Relaxed structures from a DFT study of the reaction Y-O-H* + LaCp3 → Y-O-La(C5H5)2* + CpH (next cycle's ligand exchange; following O-H* + YCp3 → O-Y(C5H5)2* + CpH and then O-Y(C5H5)2* + H2O → O-Y(C5H5)(OH)* + CpH and then O-Y(C5H5)(OH)* + H2O → O-Y(OH)2* + CpH; the grafted Y is bonded to three O and one OH of the surface) on α-cristobalite SiO2(101) with 4.9 single silanols per nm²

They can include metastable forms, forms that only their symmetry keeps from distorting, and reference structures, such as a clean host or a free molecule. Many lattices were held, and may come from another functional. Learned potentials proposed many of the starting structures, and made any amorphous part.

A slab (10 C, 26 H, 1 La, 66 O, 32 Si and 1 Y atoms), relaxed in r2SCAN+rVV10 with the first 40 atoms held:
136
Lattice="12.8567 0 0 -2.0524 12.6918 0 0 0 27.5" pbc="T T F"
H 7.08 2.814 6
H 3.353 5.987 6
H -0.375 9.16 6
H 8.755 12.333 6
H 1.73 0.184 6.474
H 10.859 3.357 6.474
H 7.132 6.53 6.474
H 3.405 9.703 6.474
O 5.86 1.102 7.332
O 2.133 4.275 7.332
O 11.262 7.448 7.332
O 7.535 10.621 7.332
Si 6.589 2.542 7.355
Si 2.862 5.715 7.355
Si -0.866 8.888 7.355
Si 8.264 12.061 7.355
Si 2.254 0.294 7.843
O 9.266 0.518 7.774
Si 11.383 3.467 7.843
O 5.539 3.691 7.774
Si 7.656 6.64 7.843
O 1.812 6.864 7.774
Si 3.929 9.813 7.843
O 10.942 10.037 7.774
O 0 2.816 7.898
O 9.129 5.989 7.898
O 5.402 9.162 7.898
O 1.675 12.335 7.898
Si 5.232 0.017 8.345
O 2.383 1.84 8.29
Si 1.505 3.19 8.345
O 11.512 5.013 8.29
Si 10.634 6.363 8.345
O 7.785 8.186 8.29
Si 6.907 9.536 8.345
O 4.058 11.358 8.29
O 7.806 2.577 8.414
O 4.078 5.75 8.414
O 0.351 8.923 8.414
O 9.48 12.096 8.414
Si 5.38 4.898 8.826
Si 9.105 1.722 8.851
O 10.412 2.669 8.867
O 6.68 5.853 8.863
Si 1.651 8.059 8.852
O 2.949 9.024 8.863
Si 10.775 11.237 8.854
O -0.774 12.189 8.868
O 5.269 0.626 9.847
O 10.706 7.001 9.823
O 6.885 10.207 9.826
O 1.544 3.757 9.863
O 5.178 4.274 10.288
O 1.493 7.4 10.315
O 10.523 10.677 10.347
O 8.892 1.171 10.359
O 9.312 5.28 11.204
O 5.463 8.55 11.249
Si 4.541 0.402 11.264
O 0.114 2.116 11.348
Si 0.926 3.528 11.339
Si 10.078 6.705 11.276
Si 6.283 9.936 11.298
O 1.692 11.7 11.275
O 3.614 1.664 11.632
O 9.025 7.886 11.608
O -0.086 4.743 11.661
Si 5.742 4.546 11.769
Si 2.007 7.654 11.832
O 5.278 11.125 11.774
Si 9.412 1.37 11.878
Si 11.076 10.785 11.866
O 7.187 3.844 11.951
O -0.316 10.139 11.955
O 10.858 0.681 12.064
O 5.933 6.117 12.076
O 3.476 7.021 12.088
O 2.123 9.234 12.087
O 9.557 2.912 12.328
Si 8.7 4.292 12.329
Si 5.016 7.426 12.333
O -1.679 12.338 12.345
Si 12.402 1.031 12.405
O 11.226 6.701 12.411
O 7.484 9.903 12.378
Si 1.211 10.547 12.357
O 5.668 0.385 12.469
O 2.067 3.524 12.494
O 8.331 0.631 12.847
Si 3.483 2.791 12.817
O 4.665 3.898 12.761
Si -0.283 5.887 12.803
O 0.973 6.909 12.824
Si 8.78 9.003 12.751
O 10.06 9.99 12.848
Si 5.02 12.327 12.806
O 8.808 5.104 13.728
O 5.248 7.97 13.846
O 1.364 11.05 13.842
O -0.255 1.581 13.934
H 12.297 2.477 14.132
H 6.17 8.019 14.139
O -0.488 5.18 14.241
O 8.402 8.275 14.157
O 3.619 2.116 14.258
H 6.803 2.86 14.332
H 8.75 7.38 14.28
O 4.608 11.886 14.344
H 8.278 4.759 14.472
H 2.453 5.205 14.631
H 5.898 5.385 14.721
H -0.39 11.898 14.739
Y 4.239 0.103 14.841
H 0.225 5.214 14.899
H 5.244 11.452 14.92
H 1.217 0.67 14.963
O 1.855 -0.001 15.26
C 6.789 3.396 15.274
C 6.31 4.726 15.475
H 1.088 3.092 15.628
C 2.334 4.949 15.68
C 1.615 3.841 16.206
C 7.202 2.89 16.524
La 4.314 3.085 16.585
O 4.561 0.94 16.655
H 7.59 1.899 16.711
H 3.505 6.546 16.687
C 6.43 5.022 16.848
C 2.901 5.651 16.764
H 6.152 5.954 17.321
C 6.962 3.883 17.496
C 1.753 3.859 17.609
C 2.561 4.972 17.952
H 1.305 3.156 18.3
H 7.186 3.802 18.552
H 2.828 5.276 18.957

A slab (10 C, 26 H, 1 La, 66 O, 32 Si and 1 Y atoms), relaxed in r2SCAN+rVV10 with the first 40 atoms held:
136
Lattice="12.8567 0 0 -2.0524 12.6918 0 0 0 27.5" pbc="T T F"
H 7.08 2.814 6
H 3.353 5.987 6
H -0.375 9.16 6
H 8.755 12.333 6
H 1.73 0.184 6.474
H 10.859 3.357 6.474
H 7.132 6.53 6.474
H 3.405 9.703 6.474
O 5.86 1.102 7.332
O 2.133 4.275 7.332
O 11.262 7.448 7.332
O 7.535 10.621 7.332
Si 6.589 2.542 7.355
Si 2.862 5.715 7.355
Si -0.866 8.888 7.355
Si 8.264 12.061 7.355
Si 2.254 0.294 7.843
O 9.266 0.518 7.774
Si 11.383 3.467 7.843
O 5.539 3.691 7.774
Si 7.656 6.64 7.843
O 1.812 6.864 7.774
Si 3.929 9.813 7.843
O 10.942 10.037 7.774
O 0 2.816 7.898
O 9.129 5.989 7.898
O 5.402 9.162 7.898
O 1.675 12.335 7.898
Si 5.232 0.017 8.345
O 2.383 1.84 8.29
Si 1.505 3.19 8.345
O 11.512 5.013 8.29
Si 10.634 6.363 8.345
O 7.785 8.186 8.29
Si 6.907 9.536 8.345
O 4.058 11.358 8.29
O 7.806 2.577 8.414
O 4.078 5.75 8.414
O 0.351 8.923 8.414
O 9.48 12.096 8.414
Si 5.38 4.898 8.826
Si 9.105 1.722 8.85
O 10.412 2.669 8.867
O 6.68 5.853 8.863
Si 1.651 8.059 8.852
O 2.949 9.024 8.862
Si 10.775 11.236 8.854
O -0.774 12.189 8.868
O 5.271 0.624 9.847
O 10.703 7.001 9.823
O 6.889 10.21 9.824
O 1.54 3.753 9.867
O 5.181 4.273 10.288
O 1.493 7.401 10.315
O 10.523 10.673 10.345
O 8.89 1.173 10.358
O 9.317 5.28 11.212
O 5.467 8.55 11.24
Si 4.541 0.403 11.263
Si 0.928 3.53 11.348
Si 10.079 6.708 11.277
Si 6.285 9.936 11.295
O 1.687 11.704 11.275
O 0.113 2.121 11.364
O 3.62 1.67 11.626
O 9.023 7.886 11.608
O -0.077 4.75 11.674
Si 5.746 4.548 11.769
Si 2.01 7.658 11.83
O 5.278 11.124 11.769
Si 9.412 1.368 11.877
Si 11.077 10.783 11.863
O 7.19 3.844 11.953
O -0.315 10.135 11.953
O 10.856 0.677 12.06
O 5.937 6.119 12.073
O 3.48 7.025 12.085
O 2.128 9.239 12.082
O 9.558 2.909 12.332
Si 8.702 4.291 12.334
Si 5.02 7.428 12.327
O -1.676 12.337 12.338
Si 12.399 1.025 12.409
O 11.23 6.713 12.406
O 7.484 9.904 12.377
Si 1.211 10.547 12.355
O 5.668 0.381 12.469
O 2.072 3.523 12.501
O 8.331 0.629 12.846
Si 3.491 2.792 12.817
O 4.668 3.903 12.762
Si -0.281 5.9 12.81
O 0.979 6.917 12.828
Si 8.78 9.004 12.751
O 10.06 9.99 12.847
Si 5.02 12.324 12.803
O 8.805 5.099 13.735
O 5.254 7.978 13.838
O 1.362 11.047 13.842
O 12.588 1.553 13.947
H 6.175 8.017 14.136
H 12.242 2.427 14.172
O 8.401 8.279 14.158
O 3.638 2.108 14.253
O -0.507 5.217 14.254
H 8.754 7.387 14.288
O 4.609 11.878 14.341
H 6.833 2.863 14.395
H 8.279 4.75 14.48
H 5.87 5.379 14.704
H -0.38 11.893 14.749
Y 4.251 0.095 14.836
H 2.526 5.411 14.789
H 0.216 5.194 14.902
H 5.245 11.442 14.915
H 1.219 0.661 14.991
H 1.209 3.113 15.277
C 6.791 3.423 15.323
O -0.185 12.685 15.273
C 6.275 4.744 15.482
C 2.322 4.983 15.766
C 1.615 3.777 16.028
C 7.185 2.956 16.595
La 4.296 3.069 16.594
O 4.578 0.929 16.651
H 7.594 1.978 16.814
C 6.357 5.075 16.85
C 2.735 5.516 17.006
H 3.286 6.438 17.143
H 6.05 6.013 17.293
C 1.605 3.568 17.422
C 6.901 3.965 17.538
H 1.135 2.74 17.938
C 2.31 4.638 18.025
H 7.105 3.915 18.6
H 2.45 4.785 19.089

A slab (10 C, 26 H, 1 La, 66 O, 32 Si and 1 Y atoms), relaxed in r2SCAN+rVV10 with the first 40 atoms held:
136
Lattice="12.8567 0 0 -2.0524 12.6918 0 0 0 27.5" pbc="T T F"
H 7.08 2.814 6
H 3.353 5.987 6
H -0.375 9.16 6
H 8.755 12.333 6
H 1.73 0.184 6.474
H 10.859 3.357 6.474
H 7.132 6.53 6.474
H 3.405 9.703 6.474
O 5.86 1.102 7.332
O 2.133 4.275 7.332
O 11.262 7.448 7.332
O 7.535 10.621 7.332
Si 6.589 2.542 7.355
Si 2.862 5.715 7.355
Si -0.866 8.888 7.355
Si 8.264 12.061 7.355
Si 2.254 0.294 7.843
O 9.266 0.518 7.774
Si 11.383 3.467 7.843
O 5.539 3.691 7.774
Si 7.656 6.64 7.843
O 1.812 6.864 7.774
Si 3.929 9.813 7.843
O 10.942 10.037 7.774
O 0 2.816 7.898
O 9.129 5.989 7.898
O 5.402 9.162 7.898
O 1.675 12.335 7.898
Si 5.232 0.017 8.345
O 2.383 1.84 8.29
Si 1.505 3.19 8.345
O 11.512 5.013 8.29
Si 10.634 6.363 8.345
O 7.785 8.186 8.29
Si 6.907 9.536 8.345
O 4.058 11.358 8.29
O 7.806 2.577 8.414
O 4.078 5.75 8.414
O 0.351 8.923 8.414
O 9.48 12.096 8.414
Si 5.38 4.899 8.826
Si 9.105 1.722 8.85
O 10.412 2.669 8.868
O 6.68 5.853 8.863
Si 1.651 8.059 8.852
O 2.949 9.024 8.863
Si 10.776 11.237 8.854
O -0.774 12.189 8.868
O 5.267 0.624 9.848
O 10.708 7.003 9.822
O 6.884 10.204 9.827
O 1.544 3.757 9.862
O 5.18 4.272 10.286
O 1.491 7.404 10.317
O 10.524 10.678 10.348
O 8.894 1.169 10.357
O 9.307 5.282 11.193
Si 4.539 0.4 11.264
O 0.112 2.114 11.345
Si 0.922 3.526 11.336
Si 10.075 6.706 11.273
O 5.453 8.555 11.255
Si 6.28 9.937 11.3
O 1.692 11.696 11.274
O 3.61 1.661 11.631
O 9.023 7.887 11.604
O -0.093 4.741 11.654
Si 5.741 4.547 11.768
Si 2.002 7.654 11.836
O 5.28 11.131 11.774
Si 9.412 1.37 11.877
Si 11.074 10.786 11.868
O 7.186 3.848 11.955
O -0.318 10.139 11.96
O 10.857 0.681 12.07
O 5.927 6.119 12.072
O 3.47 7.02 12.095
O 2.118 9.232 12.1
O 9.558 2.915 12.318
Si 8.702 4.295 12.322
Si 5.009 7.427 12.336
O -1.681 12.338 12.349
Si 12.401 1.032 12.407
O 11.219 6.697 12.411
O 7.481 9.9 12.381
Si 1.209 10.548 12.362
O 5.665 0.386 12.47
O 2.063 3.525 12.49
O 8.327 0.638 12.848
Si 3.479 2.792 12.813
O 4.662 3.897 12.757
Si -0.289 5.882 12.8
O 0.966 6.904 12.825
Si 8.779 9.001 12.751
O 10.056 9.99 12.848
Si 5.018 12.33 12.808
O 8.823 5.108 13.719
O 1.361 11.061 13.844
O -0.253 1.587 13.934
O 5.242 7.965 13.851
H 12.318 2.491 14.123
H 6.164 8.011 14.146
O -0.488 5.163 14.233
O 8.406 8.269 14.156
O 3.613 2.121 14.256
H 8.752 7.372 14.274
O 4.606 11.887 14.346
H 6.847 2.844 14.355
H 8.302 4.76 14.468
H 2.42 5.177 14.591
H 5.912 5.376 14.643
H -0.383 11.904 14.743
Y 4.238 0.114 14.846
H 0.218 5.22 14.898
H 5.243 11.458 14.924
H 1.221 0.674 14.976
O 1.857 0.001 15.274
C 6.816 3.415 15.277
C 6.319 4.745 15.424
C 2.324 4.949 15.647
H 1.08 3.089 15.673
C 1.618 3.854 16.219
O 4.578 0.971 16.649
C 7.216 2.96 16.551
La 4.328 3.117 16.566
H 3.507 6.577 16.585
C 2.91 5.682 16.701
H 7.615 1.981 16.778
C 6.419 5.093 16.785
H 6.126 6.04 17.221
C 6.954 3.985 17.483
C 1.786 3.91 17.617
C 2.597 5.034 17.914
H 1.354 3.225 18.336
H 7.166 3.947 18.544
H 2.883 5.365 18.904

A slab (10 C, 26 H, 1 La, 66 O, 32 Si and 1 Y atoms), relaxed in r2SCAN+rVV10 with the first 40 atoms held:
136
Lattice="12.8567 0 0 -2.0524 12.6918 0 0 0 27.5" pbc="T T F"
H 7.08 2.814 6
H 3.353 5.987 6
H -0.375 9.16 6
H 8.755 12.333 6
H 1.73 0.184 6.474
H 10.859 3.357 6.474
H 7.132 6.53 6.474
H 3.405 9.703 6.474
O 5.86 1.102 7.332
O 2.133 4.275 7.332
O 11.262 7.448 7.332
O 7.535 10.621 7.332
Si 6.589 2.542 7.355
Si 2.862 5.715 7.355
Si -0.866 8.888 7.355
Si 8.264 12.061 7.355
Si 2.254 0.294 7.843
O 9.266 0.518 7.774
Si 11.383 3.467 7.843
O 5.539 3.691 7.774
Si 7.656 6.64 7.843
O 1.812 6.864 7.774
Si 3.929 9.813 7.843
O 10.942 10.037 7.774
O 0 2.816 7.898
O 9.129 5.989 7.898
O 5.402 9.162 7.898
O 1.675 12.335 7.898
Si 5.232 0.017 8.345
O 2.383 1.84 8.29
Si 1.505 3.19 8.345
O 11.512 5.013 8.29
Si 10.634 6.363 8.345
O 7.785 8.186 8.29
Si 6.907 9.536 8.345
O 4.058 11.358 8.29
O 7.806 2.577 8.414
O 4.078 5.75 8.414
O 0.351 8.923 8.414
O 9.48 12.096 8.414
Si 9.104 1.722 8.839
O 10.41 2.673 8.871
Si 5.376 4.893 8.852
O 6.684 5.844 8.866
Si 1.652 8.064 8.86
O 2.956 9.018 8.866
Si 10.776 11.24 8.853
O -0.774 12.191 8.87
O 5.27 0.634 9.836
O 1.553 3.801 9.835
O 10.669 6.976 9.839
O 6.937 10.187 9.823
O 8.881 1.132 10.323
O 5.167 4.33 10.347
O 1.47 7.49 10.361
O 10.524 10.699 10.356
O 5.59 8.42 11.207
Si 4.614 0.371 11.29
O 0.149 2.143 11.324
Si 0.955 3.559 11.307
O 9.3 5.287 11.326
Si 10.06 6.714 11.305
Si 6.31 9.865 11.268
O 1.794 11.642 11.26
O 3.627 1.591 11.647
O -0.084 4.755 11.627
O 9.021 7.899 11.655
O 5.23 11.002 11.666
Si 9.427 1.292 11.829
Si 5.703 4.486 11.867
Si 1.984 7.689 11.891
O -0.303 10.171 11.943
Si 11.091 10.819 11.868
O 10.903 0.654 11.966
O 7.183 3.838 11.987
O 3.469 7.078 12.077
O 9.547 2.834 12.292
O 5.849 6.041 12.3
O 2.073 9.24 12.304
O 5.808 0.362 12.404
Si 12.416 1.051 12.35
O 2.111 3.569 12.421
Si 8.701 4.215 12.377
O 11.236 6.744 12.415
Si 5.013 7.421 12.358
O 7.486 9.922 12.378
Si 1.204 10.613 12.391
O -1.649 12.37 12.359
Si 5.077 12.198 12.736
O 8.421 0.469 12.787
Si 3.427 2.693 12.845
O 4.703 3.705 12.849
Si -0.297 5.877 12.776
Si 8.789 9.049 12.769
O 0.979 6.858 12.857
O 10.072 10.031 12.857
O 5.194 8.164 13.804
O 1.253 11.277 13.827
O 12.508 1.645 13.89
O 8.873 4.877 13.861
H -0.367 2.607 14.01
H 6.962 2.3 14.069
O 3.233 1.992 14.248
O -0.546 5.104 14.194
H 6.086 8.138 14.18
O 8.424 8.373 14.208
H 4.803 10.602 14.292
O 4.935 11.562 14.251
H 8.778 7.494 14.385
H 11.402 5.148 14.515
H 8.532 4.307 14.575
H 9.418 1.667 15.035
H 0.336 0.787 15.149
C 7.296 2.385 15.097
Y 3.143 0.136 15.24
C 8.583 2.054 15.608
O 0.853 0.264 15.819
H 5.473 3.166 16.099
C 6.505 2.845 16.173
H 7.287 10.319 16.172
H -1.821 12.368 16.259
H 4.852 9.231 16.528
La 6.814 0.014 16.634
O 2.621 12.647 16.556
C 8.572 2.302 16.997
C 6.612 10.529 16.994
C 5.327 9.959 17.177
C 7.285 2.777 17.347
H 9.403 2.16 17.676
C 6.862 11.393 18.08
H 7.759 11.977 18.24
H 6.967 3.075 18.339
C 4.789 10.468 18.377
H 3.821 10.222 18.795
C 5.73 11.367 18.931
H 5.624 11.907 19.864

A slab (10 C, 26 H, 1 La, 66 O, 32 Si and 1 Y atoms), relaxed in r2SCAN+rVV10 with the first 40 atoms held:
136
Lattice="12.8567 0 0 -2.0524 12.6918 0 0 0 27.5" pbc="T T F"
H 7.08 2.814 6
H 3.353 5.987 6
H -0.375 9.16 6
H 8.755 12.333 6
H 1.73 0.184 6.474
H 10.859 3.357 6.474
H 7.132 6.53 6.474
H 3.405 9.703 6.474
O 5.86 1.102 7.332
O 2.133 4.275 7.332
O 11.262 7.448 7.332
O 7.535 10.621 7.332
Si 6.589 2.542 7.355
Si 2.862 5.715 7.355
Si -0.866 8.888 7.355
Si 8.264 12.061 7.355
Si 2.254 0.294 7.843
O 9.266 0.518 7.774
Si 11.383 3.467 7.843
O 5.539 3.691 7.774
Si 7.656 6.64 7.843
O 1.812 6.864 7.774
Si 3.929 9.813 7.843
O 10.942 10.037 7.774
O 0 2.816 7.898
O 9.129 5.989 7.898
O 5.402 9.162 7.898
O 1.675 12.335 7.898
Si 5.232 0.017 8.345
O 2.383 1.84 8.29
Si 1.505 3.19 8.345
O 11.512 5.013 8.29
Si 10.634 6.363 8.345
O 7.785 8.186 8.29
Si 6.907 9.536 8.345
O 4.058 11.358 8.29
O 7.806 2.577 8.414
O 4.078 5.75 8.414
O 0.351 8.923 8.414
O 9.48 12.096 8.414
Si 5.379 4.898 8.839
Si 9.107 1.722 8.853
O 10.41 2.674 8.867
O 6.683 5.851 8.864
Si 1.651 8.061 8.854
O 2.951 9.022 8.864
Si 10.777 11.237 8.854
O -0.774 12.191 8.867
O 5.28 0.619 9.844
O 10.675 7.003 9.822
O 6.899 10.211 9.819
O 1.522 3.772 9.853
O 5.178 4.323 10.324
O 1.476 7.43 10.329
O 10.538 10.672 10.348
O 8.913 1.169 10.362
O 5.456 8.538 11.212
Si 4.519 0.447 11.252
Si 0.892 3.571 11.325
O 9.271 5.316 11.259
Si 10.026 6.748 11.27
Si 6.249 9.942 11.266
O 1.658 11.747 11.287
O 0.05 2.178 11.369
O 3.606 1.738 11.528
O -0.104 4.812 11.621
O 8.974 7.935 11.583
O 5.213 11.126 11.679
Si 5.69 4.569 11.835
Si 9.388 1.367 11.897
Si 1.965 7.697 11.854
Si 11.054 10.823 11.877
O 7.15 3.9 12.028
O -0.341 10.182 12.035
O 10.84 0.711 12.144
O 3.436 7.078 12.12
O 2.079 9.276 12.122
O 5.866 6.137 12.191
O 9.509 2.917 12.335
Si 4.976 7.477 12.348
O -1.701 12.38 12.32
Si 12.392 1.075 12.439
Si 8.673 4.303 12.372
O 11.182 6.784 12.398
O 7.423 9.938 12.379
Si 1.193 10.611 12.39
O 5.651 0.432 12.459
O 2.033 3.572 12.468
Si 8.733 9.051 12.732
O 8.291 0.6 12.822
Si 3.419 2.778 12.794
O 4.626 3.872 12.806
Si -0.337 5.939 12.765
O 0.928 6.94 12.841
O 10.008 10.038 12.841
Si 4.976 12.297 12.755
O 8.874 5.087 13.793
O 5.213 8.143 13.819
O 1.398 11.138 13.863
O -0.196 1.595 13.965
H -0.261 2.542 14.142
H 6.135 8.142 14.121
O 8.369 8.299 14.134
O 3.442 1.991 14.162
H 6.411 2.325 14.212
O -0.571 5.201 14.2
H 8.688 7.389 14.214
O 4.598 11.739 14.255
H 11.369 5.203 14.498
H 4.823 10.83 14.489
H 8.373 4.74 14.555
Y 4.28 0.17 14.868
H -0.299 11.874 15.039
H 1.411 0.679 15.134
C 6.898 2.783 15.064
H 5.754 4.689 15.258
O -0.1 12.676 15.546
H 8.506 1.339 15.588
C 6.564 4.054 15.597
C 8.01 2.284 15.773
H 2.981 3.801 16.544
C 7.491 4.345 16.631
O 5.087 0.534 16.732
C 8.374 3.244 16.746
H 7.502 5.241 17.24
H 9.206 3.166 17.436
C 3.361 3.663 17.55
La 5.779 2.277 17.652
H 4.589 5.498 17.875
H 2.469 1.713 18.148
C 4.213 4.555 18.25
C 3.08 2.571 18.399
C 4.474 4.002 19.52
C 3.78 2.767 19.609
H 5.078 4.45 20.299
H 3.755 2.111 20.471
